Simulation summary

HSE06-D3(BJ)//r²SCAN+rVV10 with a CCSD(T) cluster correction gives the etch step (*N)Si(OH)3 + H2O(g) → *NH + Si(OH)4(g) (H2O breaking the last Si-N back bond; once the site has reacted with 2 H2O) on amorphous Si3N4 with 4.3 NH2 and 4.3 NH per nm² (at the Si that starts bonded to O at 1.62, O at 1.64, O at 1.64 and N at 1.75 Å, whose 1.75 Å bond breaks, 1.16 nm² cell) (remark: r2SCAN+rVV10 missed its lab check on barriers; its edge-sharing tetrahedra may be unusually reactive; one patch of a glass that a learned potential made; one site of one small amorphous model; the surface is metastable, as it has a lower form) an Ea (from the adsorbed state) of 1.79 eV, a transition-state energy relative to the separated reactants of 1.33 eV and a transition-state energy relative to the adsorbed products of 2.38 eV.

HSE06-D3(BJ)//r²SCAN+rVV10 with a ωB97M-V cluster correction predicts that the etch step (*O)2SiF2 + NH3(g) → (*O)SiF2(NH2) + *OH (NH3 breaking the Si-O back bond; once the site has reacted with 1 HF) on low-cristobalite SiO₂(101) carrying 4.9 single silanol (≡Si–OH) sites per nm² (cell area 1.63 nm²) (remark: r2SCAN+rVV10 missed its lab check on barriers) has an Ea (from the adsorbed state) of 1.57 eV, a transition-state energy relative to the separated reactants of 0.89 eV and an Ea,rev of 0.62 eV.

HSE06-D3(BJ)//r²SCAN+rVV10 predicts that the etch step (*Si)(*SiH)SiCl2 → the surface without it + SiCl2(g) (SiCl2 leaving; once the site has reacted with 1 HCl) on H/Si(110) at a coverage of one H on every top-layer Si atom (cell area 1.25 nm²) (remark: r2SCAN+rVV10 missed its lab check on barriers) has an activation energy Ea of 1.84 eV and a transition-state energy relative to the adsorbed products of 0.63 eV.

r²SCAN+rVV10 predicts that the reaction thiophene → C4H4S* (with its ring open) on clean copper (111) surface (surface cell area 0.88 nm²) (remark: this method missed its lab check on barriers) has an activation barrier relative to the adsorbed state of 0.58 eV and a transition-state energy relative to the separated reactants of -0.26 eV.

RPBE//r²SCAN+rVV10 predicts that the etch step Cl2(g) → 2 Cl (together on the site's own Si), with the surface's Ge-Si (the named bond) and Si-Cl parted (the first reaction of Cl2 near the Si-Ge back bond of (*Ge)(*Si)SiCl2; once the site has reacted with 1 Cl2) on Si0.5Ge0.5(100)-(2×1), with one Cl on each dimer atom (1.22 nm² cell) (remark: r2SCAN+rVV10 missed its lab check on barriers; a higher saddle may lie on the way; another bond may react more easily; includes the strain of a crowded layer; one random arrangement of the alloy) has an Ea from the adsorbed state of 1.24 eV, a transition-state energy relative to the separated reactants of 1.38 eV, a reverse reaction barrier of 2.02 eV and an overall energy barrier (largest energy rise from any state to any later state) of 1.38 eV.

HSE06-D3(BJ)//r²SCAN+rVV10 predicts that the reaction MoOF5* + H2 → MoHOF4* + HF on amorphous HfO2 with 6.7 OH per nm², carrying the product of MoF6 → MoF5* + F* (with one of the surface's O pulled off it and onto the Mo in the product's settled form) (1.19 nm² cell) (remark: not checked against measurements; a higher saddle may lie on the way; an unconfirmed saddle; one patch of a glass that a learned potential made; the precursor's own reaction is doubtful) has an activation barrier relative to the adsorbed state of 1.43 eV and a transition-state energy relative to the separated reactants of 1.36 eV.

PBE0-D3(BJ) on r²SCAN+rVV10 geometries gives the reaction Si-H + H2 → Si-H + H2 of one molecule with one Si-H bond in hydrogenated amorphous silicon, with 10% H (modelled as H12Si108) (at one 1.5 Å bond picked for a low product, with the attacked Si bonded to 1 H and 3 Si, and the leaving H to 1 Si) (remark: barely checked against measurements; a learned potential made the glass; other bonds change too; probably about 0.2 eV too low, to judge by coupled cluster on molecules) an Ea (from the molecule's lowest state next to the bond) of 2.53 eV.